Simulation summary

| crystal | symmetry | case | method | remark | result |
|---|---|---|---|---|---|
| (-111) face of monoclinic-phase HfO2 hydroxylated to 2.3 terminal and 2.3 bridging OH nm⁻² with 2.3 coadsorbed H2O nm⁻² | - | surface O atom (bonded to 2 H and Hf; donating an H bond to F; 0.2 Å above the adsorbate-free surface's top heavy atom) beside reacted HF (split into F (on Hf) and H (on O)), coverage 0.76 × 10¹⁴ cm⁻² | HSE06 ΔSCF on r2SCAN+rVV10 geometries | its lab check passed, but had no case like this; other products may be lower | BE(O 1s) relative to E_vac of the surface prior to adsorption (single-line experimental calibration) 538.59 eV; ΔBE(O 1s) vs. the substrate peak 3.87 eV |
| alpha-cristobalite SiO2 (101) surface carrying 4.9 × 10¹⁴ single silanols/cm² | - | band of the bend of OH bonded to Mo and Si (one mode per cell) at the reacting site after the step O-MoOCl3* + H → O-MoOCl2* + HCl (earlier: MoOCl4 binds at O-H and loses Cl as HCl), 1.6 nm² per periodic cell | PBEsol | such values missed their lab check in r2SCAN+rVV10; the product may have lower forms | harmonic wavenumber 1080 1/cm |
| crystalline GaAlAs2 (P-4m2) with 3.4×10²⁰ cm⁻³ of O impurities at 1.56% As-site occupancy | - | ordered alloy, periodic array of neutral dopants, at the undoped r2SCAN lattice, site symmetry mm2, no spin-orbit coupling | TASK on r2SCAN geometries | not checked against measurements; another form is close in energy, and other methods may prefer it; one dopant per cell can't show mixed charge states | number of mobile carriers per dopant in the bands of the host 0.00 |
| amorphous In-Zn oxide (In:Zn = 1:2) | - | In atom (with a share of the trapped electrons; neighbours O at 2.08, 2.14 and 2.24 Å; nearest metal Zn at 2.46 Å; 3.08 Å from the defect) at an O vacancy holding one H (charge -1; as H on metal; the missing O was bonded to 3 Zn; nearest metals Zn at 1.7 Å, Zn at 1.7 Å, Zn at 2.8 Å, Zn at 3.1 Å and In at 3.1 Å) | HSE06 on r2SCAN geometries | such values missed their lab check, which had only other elements; a learned potential made the glass; it may ionize in a larger cell; metals trap two of the electrons, and in HSE06 such forms are almost never as stable as charge +1; includes a lasting rearrangement of the glass | ¹¹⁵In nuclear quadrupole coupling constant (C_Q) -373 MHz; electric-field-gradient (EFG) asymmetry η 0.51 |
| nickel monoaluminide | Pm-3m, #221 | Re impurity, chemical potentials bounded by the elemental phases or spontaneous vacancy formation, competing compounds not considered | r2SCAN | this method missed its lab check; this route is in doubt | equilibrium Ea for Al-vacancy-assisted diffusion from the ground-state site, Ni-rich 2.98 eV; equilibrium Ea for Al-vacancy-assisted diffusion from the ground-state site, Al-rich 6.15 eV |
| NH2/NH-terminated β-Si3N4(10-10) (4.5 and 4.5 nm⁻², respectively) | - | reaction N-H* + WF6 → N-WF5* + HF (first ligand exchange), A_cell = 1.32 nm² | transition-state theory on rev-vdW-DF2//r2SCAN+rVV10 | r2SCAN+rVV10 missed its lab check on barriers; other bonds change too | log10 of the first-order rate constant in s⁻¹ for barrier crossing from the adsorbed state at 400 °C 7.9 |
| the gas-phase dissociation Fe(CO)3(PF3)⁻ → Fe(CO)3⁻ + PF3 | - | - | ωB97M-V//ωB97X-D3(BJ) | not checked against measurements; a ground state's spin is unsure | dissociation energy at 0 K 2.14 eV |
| Hf interstitial in a-Ti35Al15N50 | - | relaxed from the largest voids, site-averaged | r2SCAN | not checked against measurements; a learned potential made the glass; an estimate, as the glass settled further at some sites | solution energy with respect to elemental bulk Hf -1.08 eV |
| pristine cobalt (0001) substrate | - | surface Co atom (bonded to 9 Co, and to C and W of the adsorbate; 0.1 Å above the adsorbate-free surface's top heavy atom; one of 2 alike) beside intact adsorbed W(CO)6, coverage 1.19 × 10¹⁴ cm⁻² | r2SCAN ΔSCF on r2SCAN+rVV10 geometries | its lab check passed, but had no case like this; at best metastable, as a reacted form is lower; about the mean of a spin-split line | ΔBE(Co 2p3/2) vs. the substrate peak 0.08 eV; initial-state contribution to the Co 2p3/2 core-level shift relative to the substrate peak -0.12 eV; final-state component of the Co 2p3/2 CLS (referenced to the substrate line) 0.20 eV |
| Ta(NMe2)5 adsorbed on bare hexagonal La2O3(0001) | - | coverage 0.83 per nm², intact | ωB97M-V//r2SCAN+rVV10 | not checked against measurements | ΔE_ads (negative means binding) -1.49 eV |
| HfZrO4 | Pc | N on O's site next to N on O's site, an ordered alloy, in its lowest form at each charge | HSE06 | the spin is unsure; the supercell may bias an open shell's anisotropy; its two charges lie on unlike sites or axes; not checked against measurements | ε(+2/+1) − E_VBM at ΔV/V = -1.5% (hydrostatic) 2.282 eV; ε(+2/+1) − E_VBM at ΔV/V = +1.5% (hydrostatic) 2.374 eV; Fermi level above EV at which the stable charge state changes between +2 and +1, with -2% biaxial strain in the (001) plane 2.216 eV; Fermi level above EV at which the stable charge state changes between +2 and +1, with +2% biaxial strain in the (001) plane 2.425 eV; thermodynamic transition level ε(+2/+1) relative to the valence band maximum, uniaxial stress along [100] giving -1% strain 2.273 eV; thermodynamic transition level ε(+2/+1) relative to the valence band maximum, uniaxial stress along [100] giving +1% strain 2.375 eV |
| amorphous In-Ga-Zn oxide (In:Ga:Zn = 1:3:2) | - | O atom (bonded to 2 Ga and 2 Zn; 3.09 Å from the defect) at interstitial H (charge -1; as H on metal; nearest metals Zn at 1.7 Å, Zn at 1.7 Å, Ga at 2.6 Å, Ga at 3.0 Å and Zn at 3.6 Å) | r2SCAN | not checked against measurements; a learned potential made the glass; usually not the lowest form at this charge; without the cell's charged background, about 0.2 eV higher per unit of positive charge; with the core hole its sign may differ | initial-state oxygen 1s core-electron binding energy minus its mean value in the film without defects 0.57 eV; initial-state contribution to the O 1s binding energy shift, referenced to the same atom with no defect present -0.06 eV |
| a Ge vacancy near the interface of SiO2 on Ge(001) | - | 7.7 Å into the Ge from interface 1, at a site bonded to 4 Ge | HSE06 | one site in one model; not converged with the cell's size; this method missed its lab check | vertical transition level relative to the Ge valence band maximum, q = -1 → -2 0.31 eV; structural relaxation energy after vertical charging, q = -1 to q = -2 0.18 eV; vertical transition level relative to the Ge valence band maximum, q = -2 → -1 0.01 eV; structural relaxation energy after vertical charging, q = -2 to q = -1 0.13 eV; configuration coordinate displacement ΔQ for the -1/-2 transition 3.9 amu^½ Å |
| clean amorphous Al2O3 surface | - | surface O atom (bonded to 2 Al, and to Zr of the adsorbate; 0.2 Å above the adsorbate-free surface's top heavy atom; one of 2 alike) beside intact adsorbed ZrCl4, coverage 0.90 × 10¹⁴ cm⁻² | PBEsol ΔSCF on r2SCAN+rVV10 geometries | its lab check passed, but had no case like this; one small patch, and a learned potential made the glass; at best metastable, as a reacted form is lower | BE(O 1s) relative to E_vac of the surface prior to adsorption (single-line experimental calibration) 536.75 eV; ΔBE(O 1s) vs. the substrate peak -0.14 eV |
| InAlP2 | P-4m2, No. 115 | substitutional Er on the In site, chemical potentials referenced to the elemental phases | r2SCAN with HSE06 band edges | the guest's 4f shell is frozen; not checked against measurements | defect formation energy E^f for a mid-gap Fermi level -1.12 eV; q minimizing the formation energy E_f(q) at EF = Eg/2 above the VBM 0.00 e |
| Sc-terminated ScSi(010) slab with H substituted at one Sc site 4.8 Å below the surface | - | axes c < a < b, H sits at the side of the vacancy, whose formation is included | r2SCAN+rVV10 on rescaled rev-vdW-DF2 geometries | the same calculation in rev-vdW-DF2 missed its lab check on pure metals | energy to substitute H for Sc, with H from ½ H2(g) and Sc returned to Sc(s) 3.21 eV |